- one Ca atom on free-standing monolayer 1H-MoS2 with O in place of both S atoms of one column: RPBE on r2SCAN+rVV10 geometries (remark: the same calculation in r2SCAN+rVV10 missed its lab check; may not be converged) E_sheet + E_free atom − E_sheet+atom at the most stable site 1.27 eV, transition-state energy relative to the isolated atom, for passage through the sheet 4.45 eV, energy change from an adatom on the pristine sheet to the most stable site -0.52 eV, energy difference between the penetration transition state and an adatom on the pristine sheet, positive if the transition state is higher 5.20 eV
- ruthenium metal (Ru) in P6₃/mmc, B_i-O_i defect pair, 96-site supercell: PBEsol on rescaled r2SCAN geometries (remark: not checked against measurements; may not be converged with the cell's size) E_bind for the most energetically favourable geometry found (positive if bound) 0.048 eV
- nickel monosilicide (NiSi) in Pnma, C_Ni–O_Ni defect pair, with both C and O off-center,, MnP type structure, 96-site supercell, 3.21 Å apart, on lattice sites 3.34 Å apart, sharing 1 host neighbour, C beside 4 Si and 1 Ni, O beside 3 Si: RPBE on rescaled r2SCAN geometries (remark: not checked against measurements; may include binding to the vacancies beside the guests; the interaction reaches far, so further shells and periodic images may matter) pair binding energy (positive when binding is favorable) -0.198 eV
- rhodium metal (Rh) in Fm-3m, pair of substitutional titanium (replacing rhodium) and interstitial hydrogen atoms, 108-site supercell, 1.90 Å apart, sharing 3 host neighbours, H beside 3 Rh: PBEsol on rescaled r2SCAN geometries (remark: not checked against measurements) pair binding energy (positive when binding is favorable) -0.314 eV
- one Mo atom on a substrate-free 1H-MoTe₂ single layer with an isolated Te vacancy in the upper atomic plane of Te: r2SCAN+rVV10 (remark: this method missed its lab check) E_sheet + E_free atom − E_sheet+atom at the most stable site 4.48 eV, transition-state energy relative to the isolated atom, for passage through the sheet -2.20 eV, E_f at the lowest-energy site (μ_Mo = bulk Mo) 1.51 eV, formation energy of the pass-through transition state, referenced to bulk Mo 3.79 eV, energy change from an adatom on the pristine sheet to the most stable site -3.44 eV, energy difference between the penetration transition state and an adatom on the pristine sheet, positive if the transition state is higher -1.16 eV
- one Se atom on free-standing graphene with a divacancy whose 4 rim atoms each carry one H: RPBE-D3(0) on r2SCAN+rVV10 geometries (remark: barely checked against measurements; a lower state that displaces an atom of the sheet isn't counted) atomic binding energy at the strongest binding site (free-atom reference, exothermic positive) 1.12 eV
- copper (Cu) in Fm-3m, substitutional Ta-P pair (both on Cu sites), 108-site supercell, 3.59 Å apart, on lattice sites 3.57 Å apart, sharing 4 host neighbours: r2SCAN (remark: this method missed its lab check on indium's pairs in Cu and Ag) pair binding energy (positive when binding is favorable) -0.154 eV
- Mo in Im-3m, Ti-Cl pair (Ti on Mo's site and Cl on Mo's site), 108-site supercell: r2SCAN (remark: this method missed its lab check on indium's pairs in Cu and Ag) E_bind for the most energetically favourable geometry found (positive if bound) 0.232 eV
- iridium (Ir) in Fm-3m, F_Ir–O_Ir defect pair, with both F and O off-center,, 108-site supercell, 2.69 Å apart, on lattice sites 3.85 Å apart, sharing 2 host neighbours, F beside 3 Ir, O beside 3 Ir: r2SCAN (remark: this method missed its lab check on indium's pairs in Cu and Ag; may include binding to the vacancies beside the guests; the interaction reaches far, so further shells and periodic images may matter) pair binding energy (positive when binding is favorable) 0.231 eV
- one Pb atom on free-standing monolayer 1T-HfS2 with one S vacancy in the upper face: HSE06+rVV10 on r2SCAN+rVV10 geometries (remark: the same calculation in r2SCAN+rVV10 missed its lab check) E_sheet + E_free atom − E_sheet+atom at the most stable site 3.08 eV, transition-state energy relative to the isolated atom, for passage through the sheet 1.46 eV, energy change from an adatom on the pristine sheet to the most stable site -1.27 eV, energy difference between the penetration transition state and an adatom on the pristine sheet, positive if the transition state is higher 3.27 eV
- Al in Fm-3m, Ti-F pair (Ti on Al's site and F off-centre on a vacant Al site), 108-site supercell, 4.97 Å apart, on lattice sites 3.99 Å apart, sharing no host neighbours, F beside 3 Al: RPBE on rescaled r2SCAN geometries (remark: the same calculation in r2SCAN missed its lab check on indium's pairs in Cu and Ag; may include binding to the vacancy beside F; the interaction reaches far, so further shells and periodic images may matter; may not be converged with the k-mesh) pair binding energy (positive when binding is favorable) 0.078 eV
- one Li atom on free-standing pristine monolayer 1H-MoS2, at 6% biaxial tension: RPBE on r2SCAN+rVV10 geometries (remark: the same calculation in r2SCAN+rVV10 missed its lab check) E_sheet + E_free atom − E_sheet+atom at the most stable site 2.24 eV, transition-state energy relative to the isolated atom, for passage through the sheet 0.86 eV
- one Cl atom on free-standing monolayer h-BN with a four-atom hole (one N and its three neighbours) whose 6 rim atoms are replaced by O: rev-vdW-DF2 on r2SCAN+rVV10 geometries (remark: barely checked against measurements; a site away from the opening is lower) atomic binding energy at the strongest binding site (free-atom reference, exothermic positive) 0.42 eV, adsorption energy referenced to ½ Cl₂, at the deepest site 1.00 eV, lowest-energy-site energy relative to adsorption on the pristine layer 0.32 eV
- one strontium atom on free-standing monolayer 1H-MoS₂ with oxygen in place of one sulfur of the upper face: HSE06+rVV10 on r2SCAN+rVV10 geometries (remark: the same calculation in r2SCAN+rVV10 missed its lab check; may not be converged) E_sheet + E_free atom − E_sheet+atom at the most stable site 2.65 eV, transition-state energy relative to the isolated atom, for passage through the sheet 4.91 eV, energy change from an adatom on the pristine sheet to the most stable site -1.07 eV, energy difference between the penetration transition state and an adatom on the pristine sheet, positive if the transition state is higher 6.49 eV
- lone rhenium atom on a free-standing one-layer 1T-PtS₂ membrane with one missing S atom in the top face: HSE06+rVV10 on r2SCAN+rVV10 geometries (remark: the same calculation in r2SCAN+rVV10 missed its lab check; a lower state that displaces an atom of the sheet isn't counted; a site away from the opening is lower) E_sheet + E_free atom − E_sheet+atom at the most stable site 5.01 eV
- atomic carbon (one atom) on freestanding 1L 1H-WSe₂ with one vacancy in the top Se sublayer: rev-vdW-DF2 on r2SCAN+rVV10 geometries (remark: barely checked against measurements) atomic binding energy at the strongest binding site (free-atom reference, exothermic positive) 7.60 eV
- 1T-HfSe₂ monolayer, free-standing, with one top-side Se point vacancy and one V atom: HSE06+rVV10 on r2SCAN+rVV10 geometries (remark: the same calculation in r2SCAN+rVV10 missed its lab check) E_sheet + E_free atom − E_sheet+atom at the most stable site 2.95 eV, energy change from an adatom on the pristine sheet to the most stable site -0.25 eV
- Co in Fm-3m, C-N pair (interstitial C and interstitial N), 108-site supercell, 4.97 Å apart, sharing no host neighbours, C beside 6 Co, N beside 6 Co: r2SCAN (remark: not checked against measurements; r2SCAN overstates cobalt's moment) pair binding energy (positive when binding is favorable) 0.060 eV
- one cadmium atom on an unsupported, defect-free monolayer of 1T-TiS₂: RPBE on r2SCAN+rVV10 geometries (remark: the same calculation in r2SCAN+rVV10 missed its lab check) E_sheet + E_free atom − E_sheet+atom at the most stable site -0.13 eV, transition-state energy relative to the isolated atom, for passage through the sheet 3.27 eV
- copper dialuminide (CuAl₂) in I4/mcm, pair of substitutional tungsten (replacing aluminum) and interstitial oxygen atoms, θ phase structure, 96-site supercell, 3.90 Å apart, sharing no host neighbours, O beside 4 Al: r2SCAN (remark: not checked against measurements; the interaction reaches far, so further shells and periodic images may matter) pair binding energy (positive when binding is favorable) -0.110 eV
- nickel monoaluminide (NiAl) in Pm-3m, Cl-O complex (substitutional Cl and off-center substitutional O on two Ni sites), CsCl type structure, 108-site supercell, 2.65 Å apart, on lattice sites 2.86 Å apart, sharing 2 host neighbours, O beside 4 Al and 1 Ni: RPBE on rescaled r2SCAN geometries (remark: not checked against measurements; may include binding to the vacancy beside O; the interaction reaches far, so further shells and periodic images may matter) pair binding energy (positive when binding is favorable) 0.523 eV
- one Na atom on suspended graphene with a C mono-vacancy under 4% tensile biaxial strain: HSE06+rVV10 on r2SCAN+rVV10 geometries (remark: the same calculation in r2SCAN+rVV10 missed its lab check) E_sheet + E_free atom − E_sheet+atom at the most stable site 2.39 eV, transition-state energy relative to the isolated atom, for passage through the sheet 1.54 eV, energy change from an adatom on the pristine sheet to the most stable site -1.20 eV, energy difference between the penetration transition state and an adatom on the pristine sheet, positive if the transition state is higher 2.73 eV
- single Li atom on unsupported pristine trigonal-prismatic (1H) monolayer WSe₂ at 6% equibiaxial tensile strain: r2SCAN+rVV10 (remark: this method missed its lab check) E_sheet + E_free atom − E_sheet+atom at the most stable site 2.10 eV, transition-state energy relative to the isolated atom, for passage through the sheet 0.10 eV, E_f at the lowest-energy site (μ_Li = bulk Li) -0.48 eV, formation energy of the pass-through transition state, referenced to bulk Li 1.72 eV
- one sulfur atom on free-standing monolayer hexagonal BN with a B monovacancy whose 3 surrounding atoms are replaced by O: HSE06-D3(BJ) on r2SCAN+rVV10 geometries (remark: barely checked against measurements) atomic binding energy at the strongest binding site (free-atom reference, exothermic positive) 0.83 eV, lowest-energy-site energy relative to adsorption on the pristine layer -0.05 eV
- V/1H-MoTe₂ free-standing monolayer with one Te2 double vacancy, both Te atoms of a column removed (one V atom): HSE06+rVV10 on r2SCAN+rVV10 geometries (remark: the same calculation in r2SCAN+rVV10 missed its lab check) E_sheet + E_free atom − E_sheet+atom at the most stable site 3.59 eV, transition-state energy relative to the isolated atom, for passage through the sheet -3.00 eV, energy change from an adatom on the pristine sheet to the most stable site -1.95 eV, energy difference between the penetration transition state and an adatom on the pristine sheet, positive if the transition state is higher -1.35 eV